With r2SCAN+rVV10, we obtain for Ga/Y co-doped zinc-blende AlN (8.33% Ga and 8.33% Y, as fractions of cation sites) (no applied stress, one SQS realization with cell contents Al₄₀Ga₄Y₄N₄₈) an effective coordination number of Al of 4.0, an average bond length lav of Al of 1.900 angstrom, an effective coordination number of Y of 4.0, an average bond length lav of Y of 2.183 angstrom, an effective coordination number of Ga of 4.0 and an average bond length lav of Ga of 1.960 angstrom. With r2SCAN+rVV10, we obtain for rock salt AlN with Mg on 18.8% of the cation sites and compensating vacancies on 6.25% of the N sites (stress-free, one quasi-random Al39Mg9N45 cell) an effective coordination number of Al of 5.4, an average bond length lav of Al of 2.008 angstrom, an effective coordination number of Mg of 5.5, an average bond length lav of Mg of 2.114 angstrom, an effective coordination number of N of 5.6 and an average bond length lav of N of 2.021 angstrom. With r2SCAN+rVV10, we obtain for Ti/C co-substituted zinc-blende AlN with cation-site Ti and anion-site C fractions of 8.33% and 8.33% respectively (no applied stress, one SQS realization with cell contents Al₄₄Ti₄C₄N₄₄) an effective coordination number of Al of 4.0, an average bond length lav of Al of 1.901 angstrom, an effective coordination number of Ti of 4.0, an average bond length lav of Ti of 1.950 angstrom, an effective coordination number of N of 4.0 and an average bond length lav of N of 1.901 angstrom. With r2SCAN+rVV10, we obtain for polar orthorhombic (Pca21) HfO2 with Al on 6.25% of the cation sites and Nb on 6.25% of the cation sites (clamped to the polar phase's (001) plane at 0% biaxial strain, in its own lowest orientation, one quasi-random Hf28Al2Nb2O64 cell) an effective coordination number of Al of 5.7, an average bond length lav of Al of 1.960 angstrom, an effective coordination number of Hf of 6.6, an average bond length lav of Hf of 2.124 angstrom, an effective coordination number of Nb of 6.4 and an average bond length lav of Nb of 2.036 angstrom. With r2SCAN+rVV10, we obtain for Ca/Hf co-substituted AlN in the layered hexagonal phase, kept flat, with cation-site fractions of 8.33% and 8.33%, respectively (on a wurtzite-phase (0001) template at -1% epitaxial strain, single quasirandom Al₄₀Ca₄Hf₄N₄₈ supercell) an effective coordination number of Al of 3.3, an average bond length lav of Al of 1.814 angstrom, an effective coordination number of Ca of 4.4, an average bond length lav of Ca of 2.154 angstrom, an effective coordination number of Hf of 4.2 and an average bond length lav of Hf of 2.021 angstrom. With r2SCAN+rVV10, we obtain for Be/Hf co-substituted AlN in the layered hexagonal phase, kept flat, with cation-site fractions of 8.33% and 8.33%, respectively (no applied stress, one SQS realization with cell contents Al₄₀Be₄Hf₄N₄₈) an effective coordination number of Al of 4.5, an average bond length lav of Al of 1.940 angstrom, an effective coordination number of Be of 3.6, an average bond length lav of Be of 1.861 angstrom, an effective coordination number of Hf of 4.7 and an average bond length lav of Hf of 2.056 angstrom.